Calculated properties

At the rev-vdW-DF2 level, KBiZr2O6 (Pmm2) (remark: doubtful) shows an effective mass of electrons of 1.36 m_0.
At the r2SCAN level, Ge1 Hf2 O8 Si1 (I$\bar{4}$m2, #119) shows an effective mass of electrons of 0.59 m_0.
At the r2SCAN level, GeCP2H5I3 (Amm2) shows an effective mass of electrons of 0.41 m_0.
According to PBEsol, Al2 O6 Sr1 Ti1 (P4/mmm, #123) has an effective mass of electrons of 0.88 m_0.
At the r2SCAN+D3(BJ) level, Cd2 Cl1 I3 (R$\bar{3}$m, #166) (-0.8% (0001) biaxial strain) shows an effective mass of electrons of 0.44 m_0.
According to PBE, Mo1 S4 W1 (Cm, #8) (remark: doubtful) has an effective mass of electrons of 0.64 m_0.
At the rev-vdW-DF2 level, Y2Ge2O5 (P-3m1) shows an effective mass of electrons of 0.43 m_0.
According to PBE, 2H delafossite InCuO$_2$ (under 3 GPa) has an effective mass of electrons of 0.48 m_0.